Computed values

* Ca2Pd6Si [R-3m, no. 166]: r2SCAN lattice constant a 5.814 Å, lattice constant c 16.11 Å
* SrCaSb [I4/mmm, no. 139], silicon-for-antimony substitution (SiSb), sublattice concentration 1/10: B1WC (remark: doubtful) computed widest gap near the Fermi level 0.467 eV, computed gap between filled and empty levels 0.467 eV
* Ti4Ni3 [R-3, no. 148], manganese-for-titanium substitution (MnTi) (site 1 of 3), sublattice concentration 1/16: PET-OMat-S (machine-learned potential) substitution energy -1.1 eV
* In3SbS6 [P21/m, no. 11], silicon-for-antimony substitution (SiSb), sublattice concentration 1/4: optB88-vdW net spin moment of the cell 1 μB, largest spin moment on one atom 0.505 μB